Calculated properties

When beryllium zinc sulfide (BeZnS2) (P3m1, no. 156) is calculated with DFT-PBEsol, the elastic constant C13 is 45.95 GPa, the elastic constant C33 is 191.0 GPa, the elastic constant C44 is 37.87 GPa, the Poisson's ratio (Hill average) is 0.279, the longitudinal speed of sound in a polycrystal is 6.477 km/s and the transverse speed of sound in a polycrystal is 3.589 km/s.
We ran DFT-PBE on a sheet of WMoS2Se2 (+1.6% biaxial strain in its plane) (remark: doubtful) and found that its ionization potential is 5.30 eV.
When tantalum niobium carbide (TaNb7C8) (P2/m, no. 10) (-1% (001) biaxial strain) is calculated with DFT-PBEsol, the lattice constant a is 5.396 Å, the lattice constant b is 3.111 Å, the lattice constant c is 10.50 Å, the density is 8.866 g/cm³, the mean distance to the nearest neighbour is 2.211 Å and the shortest distance from Nb to its first shell of neighbours is 2.212 Å.
When In2GaAlSbAs3 (Cm) (-4.5% uniaxial strain along [100], other dimensions held) is calculated with DFT-PBEsol, the mean distance to the nearest neighbour is 2.504 Å, the shortest distance from Al to its first shell of neighbours is 2.406 Å and the longest distance from Al to its first shell of neighbours is 2.513 Å.
We ran WC on a sheet of TiF3 (-1% biaxial strain in its plane) and found that its work function is 4.67 eV.
When GaAl6BN8 (P-42m, no. 111) is calculated with DFT-PBE, the volume is 10.1 Å³ per atom.
We ran DFT-PBEsol on Sn3Ge3N8 (R3) (remark: doubtful) and found that its hole mass (harmonic mean over directions) is 1.657 m_e.
When MnCoPdNi (Pmmm) is calculated with DFT-r2SCAN, the density of states within about 0.2 eV of the Fermi level is 0.540 states/eV per atom, the spin polarisation near the Fermi level is -49.33 % and the largest spin moment on one atom is 3.708 μB.
When Al2PSb (R3m) (-1% biaxial strain in the (10-10) plane) is calculated with DFT-PBEsol, the lattice constant c is 20.04 Å, the density is 3.530 g/cm³, the mean distance to the nearest neighbour is 2.437 Å, the shortest distance from Sb to its first shell of neighbours is 2.580 Å, the longest distance from Sb to its first shell of neighbours is 2.639 Å and the strain normal to the (10-10) plane is 0.708 %.
We ran DFT-HSE06 on marcasite-type iron diselenide (uniaxially strained by -1.5% along [001]) (remark: doubtful) and found that its computed band gap is 1.51 eV. When unstrained FeSe2 (Pnnm) is measured, the band gap is 0.9 eV.
We ran DFT-PBEsol on scandium silver titanium nitride (Sc2AgTiN4) (P-6m2, no. 187) (-1.5% biaxial strain in (0001), no Poisson relaxation) and found that its density of states within about 0.2 eV of the Fermi level is 0.173 states/eV per atom, its energy relative to the unstrained cell is 8.396 meV/atom and its mean in-plane stress, positive in tension is -6.799 GPa.
When gallium aluminum phosphide (Ga5AlP6) (P3m1, no. 156) (+1% axial strain along [1-100] at fixed cross-section) is calculated with DFT-PBE, the mean distance to the nearest neighbour is 2.388 Å, the shortest distance from P to its first shell of neighbours is 2.385 Å and the longest distance from P to its first shell of neighbours is 2.399 Å.